With r2SCAN+rVV10//rev-vdW-DF2, we obtain for AlI3* → AlI2* + I* on an IrAl(110) slab (Al/Ir-terminated) with a preadsorbed I coverage of 4.9 nm⁻² (1.02 nm² surface supercell) (remark: the same calculation in rev-vdW-DF2 missed its lab check on clean surfaces' barriers; any barrier to entering the layer is left out) an apparent activation barrier, referenced to the gas-phase reactant of -0.40 eV.

With r2SCAN, we obtain for an isolated 0.57 nm thick (001) slab of tetragonal P1 Ta1 [I4_1md] (asymmetric slab of 4 atomic layers, ordered Cl adlayer (9 atoms/nm²) on the Ta-terminated top surface, 300 K, transport along the lower-conductivity in-plane <100> direction) (remark: not checked against measurements) a ballistic conductance per unit width for a Fermi level shift of -0.2 eV of 3.76 G₀/nm, a ballistic conductance per unit width for a Fermi level shift of -0.1 eV of 3.12 G₀/nm, a ballistic conductance per unit width for a Fermi level shift of +0.1 eV of 2.59 G₀/nm and a ballistic conductance per unit width for a Fermi level shift of +0.2 eV of 2.45 G₀/nm.

Calculations on the gas-phase ion-pair formation e⁻ + Mo(CO)(PH3) → Mo(PH3)⁻ (as loosely held pieces) + CO⁺ + e⁻ with r2SCAN-D4//ωB97X-D3(BJ) (remark: not checked against measurements; a ground state's spin is unsure; the neutral has a lower form) yield a 0 K thermochemical threshold energy of 15.15 eV.

With CCSD(T)//ωB97X-D3(BJ), we obtain for the gas-phase dissociative ionization e⁻ + PtBr2(CO)2 → PtBr2(CO)⁺ + CO + 2 e⁻ (remark: not checked against measurements) a 0 K thermochemical threshold energy of 11.12 eV.

With r2SCAN ΔSCF, we obtain for an O atom (neighbours Ga at 1.85 Å (which has 4 O), Zn at 1.93 Å (4 O), Zn at 2.03 Å (4 O)) in amorphous indium gallium zinc oxide with an atomic ratio of In:Ga:Zn = 1:3:6 (quenched sample no. 8, free of defects) (remark: not checked against measurements; a learned potential made the glass) an O 1s BE shift vs. mean O BE of the defect-free film of -0.17 eV.

With r2SCAN, we obtain for a Si dangling bond (backed by three Si, a centre of the Pb family) near the interface of Si4O5N2/Si(001) interface (0.9 Å into the Si from interface 1, total charge -1, reaction: Si-H → bare Si + H in a nearby bond) (remark: one path at one site in one model; an end point may not be fully relaxed; more than one step, with one saddle converged; the same calculation in HSE06 missed its lab check) an energy of the transition state relative to the neutral passivated site alone and an electron at the conduction edge of Si of 2.74 eV.

Calculations on an added Ag atom in a-Ta2O5 (q = -1 e, Fermi level in mid-gap, arithmetic mean over the global-minimum sites of the cells) with DD-PBE0 on r2SCAN geometries (remark: not checked against measurements; a learned potential made the glass; the glass settled further in some cells; charge or spin leaves the guest in some cells) yield a solution energy relative to a free Ag atom of 1.53 eV.

With r2SCAN+rVV10, we obtain for Ti-doped antipolar orthorhombic Pbca HfO2 with 12.5% of the cation sites occupied by Ti (ε_xx = ε_yy = 0% referred to the polar phase's (111) plane, this phase's own lowest-energy orientation, one SQS realization, Hf28Ti4O64) (remark: not checked against measurements) a smallest pseudocubic lattice constant of 4.958 Å, an intermediate pseudocubic lattice parameter of 5.018 Å and a maximum pseudocubic lattice parameter of 5.199 Å.

Calculations on a N-on-O substitution complexed with a F interstitial defect (N_O–F_i) in monoclinic ZrO2 (charge -1, spin 1/2, on the O site with 3 Zr at a mean 2.09 Å, about C1 symmetry, nucleus: Zr with 6 O at 2.07 to 2.35 Å, 1 N at 2.13 Å and 1 F at 2.54 Å, 2.13 Å from the atom with the most spin) with r2SCAN on HSE06 geometries (remark: this charge is never the stable one; the isotropic part is numerically unsure by about 3 MHz; the isotropic part lacks core polarization; in a test radical the isotropic part was over 25% off the all-electron value) yield an isotropic component of the ⁹¹Zr hyperfine tensor of -1.32 MHz.

Calculations on a Ga atom (bonded to 4 O; to 5 O without the defect; 2.56 Å from the defect) at interstitial H (charge -1; as a hydroxyl; nearest metals Ga at 2.4 Å, In at 2.5 Å, In at 2.6 Å, Ga at 2.6 Å and Ga at 2.8 Å) in In-Ga-O in the amorphous phase (In:Ga at. ratio 1:1) with LAK on r2SCAN geometries (remark: such values missed their lab check; a learned potential made the glass; it may ionize in a larger cell; metals trap two of the electrons, and in HSE06 such forms are almost never as stable as charge +1; includes a lasting rearrangement of the glass; the sign means little, as η is near 1) yield a ⁷¹Ga quadrupolar coupling constant C_Q of 13.5 MHz.

With DD-PBE0 on r2SCAN geometries, we obtain for an extra Ba atom in porous organosilicate glass (SiCOH) with two methyl groups to three Si (mean over cells' lowest sites) (remark: not checked against measurements; the glass is a bond-switching model) an E(+/2+) - E_VBM of 6.82 eV and an E(0/+) - E_VBM of 6.82 eV.

With rev-vdW-DF2, we obtain for ring fragment cyclo[CCHCHCHCH] adsorbed on the Al-terminated Ni2Al3(10-11) facet (remark: this method missed its lab check) a formation energy referenced to gas-phase CH4 and H2 of 4.78 eV.